Computed values

Compound, Symmetry, Case, Functional, Remark, Result
ordered Hf₀.₆Zr₀.₄N, No. 8, -, GGA-PBEsol, -, unit-cell parameter a 5.988 Å; lattice constant b 3.460 Å; c-axis lattice parameter 14.24 Å
manganese titanium fluoride MnTiF₆, No. 225, "(001)-oriented surface, film thickness 11.9 Å", HSE, -, largest local spin magnetic moment μ_spin 4.482 μ_B
Mg₆AuZn intermetallic, No. 139, "(100)-oriented surface, film thickness 11.4 Å", MACE-MPA-0 (machine-learned potential), -, E_surf 0.68 J m-2
niobium molybdenum silicide NbMoSi, No. 62, -, PET-MAD-S 1.6 (machine-learned potential), without LO-TO splitting, highest phonon wavenumber at q = 0 (without LO–TO splitting) 417 1/cm